Calculated properties

Al3Ni3Fe2 (Amm2)
functional: PET-OMat-S (machine-learned potential)
bulk modulus B: 166 GPa